Computed values

amorphous mixed oxide of indium, gallium and zinc in the atomic proportions 2:2:1, In atom (bonded to 6 O; 3.06 Å from the defect) at interstitial H (charge -1; as a hydroxyl; nearest metals Ga at 2.7 Å, In at 2.7 Å, In at 2.8 Å, In at 2.9 Å and In at 3.1 Å) by r2SCAN (remark: not checked against measurements; a learned potential made the glass; metals trap two of the electrons, and in HSE06 such forms are almost never as stable as charge +1; without the cell's charged background, about 0.2 eV higher per unit of positive charge; with the core hole its sign may differ) → ΔEB(In 1s, initial state) with respect to the pristine-film In average 0.07 eV, defect-induced initial-state shift in the In 1s binding energy of the same atom 0.12 eV
bare amorphous InGaZnO4, surface O atom (bonded to Ga, and to Si of the adsorbate; 0.5 Å below the adsorbate-free surface's top heavy atom) beside reacted Si2Cl6 (split into Cl5Si2 (on O and Zn) and Cl (on Ga)), coverage 0.86 per nm² by r²SCAN on r²SCAN+rVV10 geometries (remark: one small patch, and a learned potential made the glass; other products may be lower) → ground-state q_Bader(O) -1.47 e, Bader charge on O in the core-hole state, including the charge of the hole -0.86 e
gas-phase reaction Ti(SH)4 → Ti(SH)3 + SH by ωB97M-V//PBE0-D3(BJ) (remark: not checked against measurements; unsure, as CCSD(T) disagrees) → DH_298 (bond dissociation enthalpy) 276.8 kJ mol⁻¹, ΔG (298 K, 1 bar) 224 kJ mol⁻¹, ΔG (500 K, 1 bar) 189 kJ mol⁻¹, ΔG (700 K, 1 bar) 154 kJ mol⁻¹
wolfram (Im-3m, #229), phosphorus in an interstitial position (P_{i}), 1 bar P2 atmosphere, in the absence of compound formation by r²SCAN+rVV10 on rescaled r²SCAN geometries (remark: not checked against measurements) → log10 of the equilibrium concentration of dissolved P in atoms per host atom at 100 °C -69.8, log10 of the equilibrium concentration of dissolved P in atoms per host atom at 400 °C -40.8, log10 of the equilibrium concentration of dissolved P in atoms per host atom at 800 °C -27.3
amorphous mixed oxide of indium, gallium and zinc in the atomic proportions 3:2:1, O atom (bonded to 3 In and 1 Ga; 2.97 Å from the defect) at interstitial H (charge -1; as a hydroxyl; nearest metals Zn at 2.5 Å, Ga at 2.5 Å, In at 2.7 Å, In at 2.8 Å and Ga at 3.0 Å) by r2SCAN (remark: such values missed their lab check; a learned potential made the glass; metals trap two of the electrons, and in HSE06 such forms are almost never as stable as charge +1; the sign means little, as η is near 1) → C_Q(¹⁷O) 2.06 MHz, electric-field-gradient (EFG) asymmetry η 0.95
amorphous mixed oxide of indium, gallium and zinc in the atomic proportions 1:1:4, Ga atom (with a share of the trapped electrons; neighbours O at 1.88, 1.96 and 2.00 Å; nearest metal In at 2.77 Å; 4.32 Å from the defect) at an O vacancy holding one H (charge -1; as H on metal; the missing O was bonded to 1 In and 2 Zn; nearest metals Zn at 1.9 Å, Zn at 1.9 Å, In at 2.5 Å, Zn at 3.0 Å and Ga at 3.1 Å) by r2SCAN (remark: not checked against measurements; a learned potential made the glass; metals trap two of the electrons, and in HSE06 such forms are almost never as stable as charge +1; includes a lasting rearrangement of the glass; without the cell's charged background, about 0.2 eV higher per unit of positive charge; with the core hole its sign may differ) → ΔEB(Ga 1s, initial state) with respect to the pristine-film Ga average 0.68 eV, defect-induced initial-state shift in the Ga 1s binding energy of the same atom -0.09 eV
an isolated pair of neutral Br and Y atoms, lowest electronic state found, classical scattering by the repulsive part of the potential, by centre-of-mass energy by scalar-relativistic LDA (remark: not checked against measurements) → momentum-transfer cross section at 100 eV 4.85 Å², momentum-transfer cross section at 300 eV 2.93 Å², momentum-transfer cross section at 1000 eV 1.52 Å², momentum-transfer cross section at 3000 eV 0.805 Å²
rutile TiO2/ZrO2 (110) superlattice, (m, n) = (2, 1) cation layers, stress σ = 0, SG P-1, ideal rutile basis, a ≤ b by LDA (remark: the same calculation in PBEsol on the r2SCAN+rVV10 structure missed its lab check; the rutile cell can't hold a distortion that may lower it) → optical relative permittivity parallel to a 6.01, b-axis optical permittivity 5.97, ε∞ (E ∥ c) 7.07
initially clean Ge(100)-p(2×2) with buckled dimers after adsorption of 1.6 HBr molecules per nm², 1.28 nm² supercell by r²SCAN+rVV10 → average Bader charge on added H atoms coordinated to 1 Ge -0.29 e, average H-Ge distance for added H with 1 bonded Ge neighbors 1.535 angstrom
N on O's site in amorphous In-Ga-Zn oxide (In:Ga:Zn = 2:1:3), at an O site originally bonded to Ga at 1.87 Å, Zn at 1.97 Å, Zn at 2.02 Å, Zn at 2.20 Å, Fermi level at the conduction band minimum, against ½N2 and ½O2 by r2SCAN (remark: a learned potential made the glass; not checked against measurements, and a related check on crystals missed; a single hole may be bound too weakly; one site in one model) → ΔEf (charge 0) 4.62 eV
amorphous In2O3 (a-In2O3), In atom (with a share of the trapped electrons; neighbours O at 2.07, 2.08 and 2.16 Å; nearest metal In at 3.05 Å; 1.76 Å from the defect) at an O vacancy (charge 0; the missing O was bonded to 4 In; nearest metals In at 1.8 Å, In at 2.2 Å, In at 2.9 Å, In at 3.0 Å and In at 3.1 Å) by r²SCAN ΔSCF (remark: not checked against measurements; a learned potential made the glass; it may ionize in a larger cell; includes a lasting rearrangement of the glass) → In 3d XPS binding energy shift vs. the mean over In atoms in the defect-free film -0.84 eV
(101) face of alpha-cristobalite SiO2 carrying 4.9 hydroxyls per square nanometre as single silanols, O atom (in C2F3O2; bonded to C, and to Si of the surface) of the adsorbed product of the step OH* + CF3COOH → O2CCF3* + H2O, θ = 0.61 nm⁻² by HSE06 ΔSCF on r²SCAN+rVV10 geometries (remark: not checked against measurements; the product may have lower forms) → O 1s core-level shift (CLS) from the line of O bound to C in gas-phase CF3COOH 0.07 eV
unimolecular decomposition of BiCl⁻ to Bi and Cl⁻ in vacuum by ωB97M-V//ωB97X-D3(BJ) (remark: not checked against measurements) → ΔE of dissociation at 0 K 1.27 eV
AlN:Gd (16.7 cat%), layered hexagonal structure with the layers fixed flat, Al40Gd8N48 SQS supercell, one configuration, coherent with wurtzite (0001) at -2% biaxial strain by r²SCAN+rVV10 (remark: not checked against measurements) → lattice parameter a 3.163 angstrom, unit-cell parameter c 5.227 angstrom
Al/Sc-terminated Al3Sc(111) with adsorbed cyclo-C(CH3)CH2CH2CHCH by rev-vdW-DF2 (remark: this method missed its lab check) → energy of formation from CH4(g) and H2(g) 4.91 eV
GaAs (F-43m), Ge on As's site at the intrinsic stacking fault on (111), charge -1 by r²SCAN (VASP) → Q_Bader(Ge), site nearest the fault plane -0.4 e, closest germanium–gallium contact at the position nearest the plane of the fault 2.400 angstrom, off-center displacement of Ge at the site closest to the fault plane 0.00 angstrom, Q_Bader(Ge), far from the fault -0.4 e, shortest Ge–Ga bond length far from the fault 2.396 angstrom, Ge off-site displacement (far from the fault plane) 0.00 angstrom
cubic strontium titanium trioxide, cobalt in an interstitial position (Co_{i}) by G₀W₀@r²SCAN + r²SCAN relaxation energies (remark: a lower state may be missing; less sure for a partly filled d or f shell; the host's gap is unsure; a doubtful quasiparticle; not converged with the cell's size; not checked against measurements) → E(2+/1+) - E_VBM 2.73 eV
CoCp2 adsorbed on bare NiAl(110), adsorbed as the whole molecule, 1.08 per square nanometre by vdW-DF2 (remark: the same calculation in r2SCAN+rVV10 missed its lab check) → Ead (negative values indicate attraction to the surface) -0.76 eV
SiMe3Cl adsorbed on aminated monoclinic HfO2(001), with 3.8 bridging NH2 and 3.8 bridging OH per nm², coverage 0.95 per nm², reacted: split into SiC3H9 (on N) and Cl (on Hf), 1 Si-Cl bond opened by rev-vdW-DF2//r²SCAN+rVV10 (remark: not checked against measurements; the surface is metastable, as it has a lower form; other products may be lower) → adsorption energy of the reacted state relative to the gas-phase molecule (negative if exothermic) -0.88 eV
amorphous Ta2O5 with 4.7×10¹⁴ OH/cm², reaction Ru(C6H6)(chd) → Ru(C6H6)* + chd (Ru(C6H6)(chd) = (benzene)(1,3-cyclohexadiene)ruthenium), 1.27 nm² periodic slab, gas held at 10 Pa by transition-state theory on HSE06-D3(BJ)//r²SCAN+rVV10 (remark: r2SCAN+rVV10 missed its lab check on sticking probabilities; a lower path may exist; one patch of a glass that a learned potential made; the saddle may be that of another motion; the slab has a lower form; with estimated vibrations) → log k (base 10, k in s⁻¹) for the surface reaction from the adsorbed state at 250 °C -10.5
gas-phase dissociation nPrOH → CH2CH2OH + CH3, parent molecule: 1-propanol by r²SCAN-D4//ωB97X-D3(BJ) (remark: not checked against measurements) → bond cleavage energy at 0 K 3.41 eV
the aqueous cleavage of the Si-Si bond of SiF-Si across the dimer of a nine-atom cage cut from Si(100) and capped with H (a cluster model of silicon) by HF, 3 further explicit waters, etchant at 1 mol/L, associative path by PBE0-D3(BJ)/SMD//B3LYP-D4 (remark: this method missed its lab check) → ΔG‡(25 °C, largest rise from reactants or any earlier minimum) 74.3 kJ mol⁻¹, log10 of the reaction rate per bond in 1/s from the Eyring equation at 25 °C with 1 M etchant -0.2
B3-type GaN with Er at 33.3% cation-site occupancy, cell and ions relaxed to zero stress, single Ga32Er16N48 SQS cell by HSE06 on r²SCAN+rVV10 geometries (remark: not checked against measurements; 4f levels left out) → valence band offset relative to the wurtzite phase (anion-aligned) -0.03 eV, conduction band minimum relative to that of the wurtzite phase, anion-aligned -0.09 eV
gaseous CoH(CO), name: carbonylhydridocobalt by binary-encounter-Bethe (BEB) theory on Hartree-Fock orbitals with an ωB97M-V threshold (remark: not checked against measurements; Hartree-Fock's electronic state may differ from DFT's) → peak electron-impact total ionization cross section (TICS) 6.48 Å², incident electron energy at maximum ionization cross section 90 eV